Task: estimate the r2SCAN meta-GGA result for WNi2 (space group P6/mmm).
Answer: energy of formation 0.00 eV per atom

Q: What does r2SCAN meta-GGA give for trigonal Ti2VRh9 (space group P-3m1)?
A: The energy of formation is -0.60 eV per atom.

Task: estimate the DFT (PBEsol) result for orthorhombic YAl3N4 (space group Pmm2).
Answer: energy of formation -1.34 eV per atom

Q: What does vdW-DF-cx give for orthorhombic Hf3Rh6Zn2Ga (space group Immm) (remark: doubtful: it includes the strain energy of another functional's geometry)?
A: The energy of formation is -0.86 eV per atom.

Q: What does MACE-MPA-0 (machine-learned potential) give for triclinic PbB2ZrS3O3 (space group P1)?
A: The energy of formation is -1.66 eV per atom.

Q: What does SevenNet-l3i5 (machine-learned potential) give for RuSn2 (space group I4/mcm)?
A: The energy of formation is -0.18 eV per atom.

Task: estimate the DFT (PBEsol) result for tetragonal CaHf2Pt3 (space group P4/mmm).
Answer: energy of formation -0.98 eV per atom

Task: estimate the WC result for tetragonal PdCuBiO (space group P4/nmm) (remark: doubtful: it includes the strain energy of another functional's geometry).
Answer: energy of formation -0.26 eV per atom